Simulation summary

transition-state theory on r²SCAN+rVV10 predicts that the reaction SiH2Cl2(g) → SiH2Cl* + Cl* (dissociative adsorption; the two halves go to the two atoms of one dimer) at whichever two nearby dimer atoms give the lowest path (bare Si and bare Si) on clean Si(001)-(2×1) surface, εxx = εyy = −1.5% (2.29 nm² cell) (remark: this method missed its lab check on barriers) has a lg(k/s⁻¹), adsorbed state → TS, at 800 °C of 11.5 and a lg(k/s⁻¹), adsorbed state → TS, at 1000 °C of 11.6.

transition-state theory on r²SCAN+rVV10 predicts that the reaction O-H* + (O)2ZrCl2* → (O)3ZrCl* + HCl (later ligand exchange; following O-H* + ZrCl4 → O-ZrCl3* + HCl and then O-H* + O-ZrCl3* → (O)2ZrCl2* + HCl; the grafted Zr is bonded to two O and one OH of the surface) on a-SiO2 with 4.1 OH/nm² (1.45 nm² cell) (remark: this method missed its lab check on barriers; one patch of a glass that a learned potential made; the products lie above the transition state) has a log10(k/s⁻¹) at 100 °C of 1.4, a log10(k/s⁻¹) at 200 °C of 4.0, a log10(k/s⁻¹) at 300 °C of 5.6 and a log10(k/s⁻¹) at 400 °C of 6.8.